(0001)-oriented In2Te3 surface (#167), film 13.3 angstroms in thickness by HSE06 → calculated band gap Eg 0.0 eV; vs experimental value: bulk In2Te3 (F-43m): band gap 1.0 eV (298 K)
Mn4Co3Ni (#123), neutral Ni-on-Mn antisite (next to 4 Co and 4 Ni), supercell size: 32 atoms by r2SCAN → average outward displacement of the defect's nearest neighbors -0.034 Å, max. displacement of host atoms 0.051 Å
NbAu2 (#191), Re-on-Au substitution, 8.33% Re doping by r2SCAN → lattice parameter a 4.640 Å, c 2.772 Å, average bond length at the dopant site (11 nearest neighbors) 2.817 Å, volume change per atom 0.141 %
K2NbCl2Br4 (C2/m) by LDA → N(E) within ~0.2 eV of EF 1.065 states/eV per atom
(110)-oriented GaAlSb2 surface (#29), film 10.6 angstroms in thickness by HSEsol → calculated min. direct gap 0.677 eV
Sc4RhPd2In (R-3m), neutral Pd-on-In antisite, 32-atom cell, from the pure elements by HSE06 (remark: doubtful: it includes the strain energy of another functional's geometry) → E_f -0.9 eV
PtCu2Al (C2/m) by r²SCAN+D3(BJ)-ATM → atomic volume 13 Å³ per atom
Ba2Mg3AlGe4 (P-4m2), neutral Ba interstitial, 30-atom cell by HSE06 → N(E) within ~0.4 eV of EF 0.162 states/eV per atom